DFT results

crystal	space group	system	functional	remark	result
Cu2ZnZr2	P4/mbm	In(Zn), on 1 of 6 sublattice sites	DFT-r2SCAN	-	DOS within ~0.4 eV of E_F 0.789 states/eV per atom
NiScSn	-	slab cut parallel to the (100) plane, thickness ~10 Å, Si replacing the outermost Sn atoms	BEEF-vdW	-	work function Φ 4.49 eV
GaRu3	P63/mmc	-	PET-OMAD-S (machine-learned potential)	-	volume 13.5 Å^3/atom
ScHfSb	P4/nmm	Sn substituting for Sb, 1 in 8	DFT-r2SCAN	-	DOS within ~0.4 eV of E_F 0.726 states/eV per atom
Ni5InSn2	Cmmm	-	DFT-r2SCAN	-	average nearest-neighbor distance around Sn (CN = 12) 2.737 Å
Na2AgCl3	I4/mmm	-	WC	-	computed bandgap 1.79 eV
Cs2LaBiSe4	P2/m	-	DFT-r2SCAN	-	average nearest-neighbor distance around Cs (CN = 6) 3.630 Å
AlCoTiV	F-43m	(1 1 0) facet, 8.4 Å slab	DFT-PBEsol	-	surface energy γ 2.37 J/m^2
Ba4GeSi	R-3m	-	rev-vdW-DF2	doubtful: it includes the strain energy of another functional's geometry	ΔH_f -0.37 eV/atom
In3Pt2	P-3m1	Ge(Pt), on 1 of 12 sublattice sites	DFT-PBEsol	doubtful	substitution energy E_sub 2.41 eV
TaRu	-	(010) film, about 10 Å thick, with Cu for the outermost Ru	HSE12s	-	DOS within ~0.2 eV of E_F 0.542 states/eV per atom
AlN2Ti	I-42d	neutral Ti(Al), supercell size: 32 atoms, reference: pure elements	WC	doubtful: it includes the strain energy of another functional's geometry	energy of formation -0.98 eV
BiCa2Na3O6	Fddd	neutral v(Ca), cell size N_atoms = 24	DFT-PBEsol	-	net spin magnetization integrated over the cell 2 μB; maximum atom-resolved spin moment 0.256 μB
Ti2N	P-31m	-	vdW-DF2	-	DOS within ~0.2 eV of E_F 0.882 states/eV per atom
CsK2Br3	Immm	(010) surface, 6.9 Å film	PBEsol+D3(BJ)	-	computed bandgap 4.29 eV
Ag4CoSc5	P4/mmm	(1 1 0) facet, 6.9 Å slab	DFT (LDA)	-	work function Φ 3.27 eV
Pt2AgSn4	R-3m	-	DFT-HSE06	-	DOS within ~0.4 eV of E_F 0.304 states/eV per atom
OsTe4W2	P-1	-	mBEEF	-	computed bandgap 0.41 eV
CaS2Sn	P4/mmm	-	vdW-DF2	-	elastic stiffness constant C44 21.77 GPa; Voigt-Reuss-Hill Poisson ratio ν_VRH 0.249; longitudinal wave speed c_L in a polycrystal 5.059 km/s; polycrystalline transverse sound velocity 2.924 km/s; Debye temperature Θ_D from the average sound velocity 326.3 K
Cu2Ga2STe3	C2	-	DFT-r2SCAN	-	median energy of optical transitions 3.812 eV; excess enthalpy over a mechanical mixture of I-42d CuGaTe2 and I-42d CuGaS2 30.65 meV atom⁻¹
Pt4Se5Te5Ti	P3m1	S(Te) (site 2 of 5), on 1 of 15 sublattice sites	MS0	-	DOS within ~0.4 eV of E_F 0.352 states/eV per atom; degree of spin polarisation around E_F 8.45 %; net spin magnetization integrated over the cell 0.306 μB; maximum atom-resolved spin moment 0.132 μB
Se5Te3Zn8	Cm	-	DFT (LDA)	doubtful: it includes the strain energy of another functional's geometry	ΔH_f -0.44 eV/atom
CdI2-type Br2Co	-	two-dimensional structure, number of layers: 2	r2SCAN+rVV10	-	average nearest-neighbour interatomic distance 2.579 Å; thickness between the outermost atoms 8.967 Å; average interlayer distance d 6.109 Å
AsIn6P5	C2	neutral As(P) (site 3 of 3), cell size N_atoms = 36	DFT-r2SCAN	-	average outward relaxation of the first-neighbor shell around the defect 0.061 Å; largest host-atom relaxation distance 0.061 Å